Computed values

| crystal | method | remark | result |
|---|---|---|---|
| Al0.8125Ga0.1875Sb/AlAs0.3125Sb0.6875, coherently strained to (110)-oriented InAs | HSE06 with spin–orbit coupling | - | electron barrier from the first layer into the second -0.0764 eV; hole barrier from the first layer into the second 0.252 eV; theoretical first layer's gap 1.31 eV; theoretical second layer's gap 1.48 eV |
| antifluorite Na2Te(110) on a tetragonal CaO2(001) substrate | r²SCAN+rVV10 | - | work of separation 0.566 J/m²; shortest distance across 2.00 Å; interface dipole 0.228 eV |
| monolayer WSe2 on Al(110) | r²SCAN+rVV10 with HSE06 band edges | this method failed a lab check: a barrier's change between two contacts, against spectra | electron barrier 0.604 eV; hole barrier 1.15 eV |
| orthorhombic TiSi(001) on a rhombohedral Bi2Te2Se(0001) substrate | r²SCAN+rVV10 | this method failed a lab check: work of separation | work of separation 0.738 J/m² |
| cubic CdSe(110) with a hexagonal TaS2(0001) overlayer | r²SCAN+rVV10 with HSE06 band edges | this method failed a lab check: a barrier's change between two metals on one substrate | electron barrier 1.06 eV; hole barrier 0.326 eV |
| cubic SrF2(111)/orthorhombic CaSO4(100) heterostructure | r²SCAN+rVV10 with HSE06 band edges | - | valence offset (film less substrate) -0.621 eV; conduction offset (film less substrate) 0.232 eV |
| cubic ZrB12(110) on a cubic ZrO2(110) substrate | r²SCAN+rVV10 | - | shortest distance across 1.45 Å; interface dipole 1.02 eV |
| tetragonal Hf5Te4(110) on a cubic AlP(110) substrate | r²SCAN+rVV10 | - | shortest distance across 2.58 Å; interface dipole -1.22 eV |
| cubic CsH(110)/trigonal Si3N4(10-10) heterostructure | r²SCAN+rVV10 with HSE06 band edges | - | valence offset (film less substrate) -0.158 eV; conduction offset (film less substrate) -3.08 eV |
| I4/mmm Ba4Sb2O(001) on F-43m AlAs(110) | r²SCAN+rVV10 with HSE06 band edges | - | valence offset (film less substrate) 1.23 eV; conduction offset (film less substrate) 0.203 eV |
| NaCl-type KH(110)/rhombohedral RbDyO2(10-14) heterostructure | r²SCAN+rVV10 with HSE06 band edges | 4f levels left out | valence offset (film less substrate) -0.253 eV; conduction offset (film less substrate) -0.783 eV |
| anticotunnite Cs2S(001) on a cubic NaCl(100) substrate | r²SCAN+rVV10 | - | work of separation 0.263 J/m²; shortest distance across 2.81 Å; interface dipole -0.923 eV |
| high-temperature BaSiO3(001)/tetragonal SnO2(101) heterostructure | r²SCAN+rVV10 with HSE06 band edges | - | valence offset (film less substrate) -0.656 eV; conduction offset (film less substrate) 2.95 eV |
| tetragonal Cs2HgO2(001)/B1 MgO(100) heterostructure | r²SCAN+rVV10 with HSE06 band edges | - | valence offset (film less substrate) 1.90 eV; conduction offset (film less substrate) -1.38 eV |